Simulation summary

protolytic elimination of HCl from SiCl(NH2)3 + NH3 to form Si(NH2)4 in the gas phase by CCSD(T)//ωB97X-D3(BJ) (remark: the same calculation in ωB97M-V missed its lab check on activation energies) => transition-state enthalpy at 298 K (relative to the separated reactants, singlet path, step 2 of 2) 4.7 kJ/mol
metathesis reaction MoO2Br2 + In(CH3)3 → MoO2(CH3)Br + In(CH3)2Br in the gas phase by PW6B95-D3(BJ)//ωB97X-D3(BJ) (remark: not checked against measurements; DFT didn't confirm the whole path; part of the path wasn't followed, so the barrier may be higher) => transition-state enthalpy at 298 K (relative to the separated reactants, singlet path) -14.7 kJ/mol